First-principles data

rhombohedral MgSe2Sr (space group R-3m), -1.5% biaxial strain in the (0001) plane by PBE → strain energy 3.541 meV/atom, mean in-plane stress σ_∥ (positive = tensile) -1.486 GPa
rhombohedral AlAs4Ga6P3 (space group R3m), +3% uniaxial strain along [11-20] by PET-OMat-S (machine-learned potential) → strain energy 6.485 meV/atom, longitudinal stress in uniaxial tension (+) or compression (−) 3.038 GPa
orthorhombic Al7Nb3Ru2 (space group Fmmm), -1% biaxial strain in the (100) plane by MACE-MPA-0 (machine-learned potential) → strain energy 2.663 meV/atom, mean in-plane stress σ_∥ (positive = tensile) -2.634 GPa
wurtzite AlSb (space group P63mc), +1.5% shear strain between [1-100] and [0001] by LDA → strain energy 0.476 meV/atom, tangential stress 0.354 GPa
L12 FePd3, -1.2% biaxial strain in the (001) plane by PET-OMat-S (machine-learned potential) → strain energy 2.371 meV/atom, mean in-plane stress σ_∥ (positive = tensile) -2.174 GPa
tetragonal ordered In0.5Al0.5P (space group P-4m2), +1.6% biaxial strain in the (001) plane by PW91 → strain energy 3.807 meV/atom, mean in-plane stress σ_∥ (positive = tensile) 1.575 GPa
rhombohedral AlBiO3 (space group R3m), +1.5% uniaxial strain along [11-20], other dimensions held by PET-OMat-S (machine-learned potential) → strain energy 2.107 meV/atom, longitudinal stress in uniaxial tension (+) or compression (−) 3.860 GPa
rhombohedral ordered Mg0.75Zn0.25O (space group R-3m), +1% uniaxial strain along [11-20] by PBE → strain energy 0.753 meV/atom, longitudinal stress in uniaxial tension (+) or compression (−) 2.435 GPa
orthorhombic CoFe (space group Amm2), +1.2% biaxial strain in the (100) plane by EAM (force field) → strain energy 3.450 meV/atom, mean in-plane stress σ_∥ (positive = tensile) 3.940 GPa
monoclinic Ge3S3Sb2Te3 (space group Cm), +1.5% biaxial strain in the (100) plane, other dimensions held by PBEsol → strain energy 2.639 meV/atom, mean in-plane stress σ_∥ (positive = tensile) 1.186 GPa
Na3AsS4 (space group P-421c), +1.2% biaxial strain in the (100) plane by MACE-MPA-0 (machine-learned potential) → strain energy 0.922 meV/atom, mean in-plane stress σ_∥ (positive = tensile) 0.533 GPa
Ta3NbO10 (space group Pm), +3.6% biaxial strain in the (001) plane by PET-MAD-S 1.6 (machine-learned potential) → strain energy 4.744 meV/atom, mean in-plane stress σ_∥ (positive = tensile) 1.165 GPa